Computed values

LDA predicts that dilute Sc in Al (550 °C, −1.5 GPa) (remark: positive pressure is hydrostatic tension) has an energy barrier for exchange of 0.821 eV, an attempt frequency of 6.40 THz, an activation energy for solute diffusion of 1.75 eV and a log₁₀ solute diffusivity (cm²/s) of -12.27.